Cr4Al, (110)-cut slab, ~9 Å thick ({310} of the parent cubic lattice)
functional: DFT (PBEsol)
work function: 3.9 eV

Ni3Cu(100) surface (Imm2), 3.7 Å thick layer
functional: HSE06 hybrid DFT
remark: doubtful
work function: 4.2 eV

Sc3NiC4(100) surface (Immm), 3.4 Å thick layer
functional: r2SCAN meta-GGA
work function: 3.1 eV

ordered TaW0.5Mo0.5P2(11-20) surface (P-6m2), 4.9 Å thick layer
functional: r2SCAN meta-GGA
work function: 4.6 eV

BaPdSn (P213), (001) surface, 10.6 Å film
functional: AM05
work function: 2.8 eV

Fe6Co(101) surface (I4/mmm), 8.3 Å thick layer
functional: r2SCAN meta-GGA
work function: 3.9 eV

PdSbF6(001) surface (Fm-3m), 4.2 Å thick layer
functional: MGGAC
work function: 6.6 eV

MgMnRhPt, (110)-cut slab, approximately 9 Å thick, with Cd on the outermost Mg sites
functional: HISS
work function: 4.4 eV

InSb2Se (R3m), 2D slab, 2-layer-thick film
functional: r2SCAN+D3(BJ)
remark: doubtful
work function: 5.3 eV

TaNbAgS4, neutral Nb-site vacancy in a sheet, 28-atom host supercell
functional: r2SCAN meta-GGA
remark: doubtful
work function: 6.2 eV

V2AlC(11-20) surface (R3m), 8.6 Å thick layer
functional: r2SCAN+D3(BJ)-ATM
work function: 3.8 eV

Rb2RhF6 (P-3m1), (11-20) surface, 11.8 Å film
functional: DFT (PBEsol)
work function: 5.9 eV

CuGePSe(11-20) surface (R3m), 5.8 Å thick layer
functional: DFT-LDA
work function: 5.4 eV

Ru2IrSi3(110) surface (P4/mmm), 8.3 Å thick layer
functional: TM
work function: 4.9 eV

Hf2TiSe4Te2, 2D slab
functional: r2SCAN meta-GGA
work function: 5.1 eV

CaIrGa3 (I4mm), (100) surface, 4.2 Å film
functional: r2SCAN meta-GGA
work function: 3.4 eV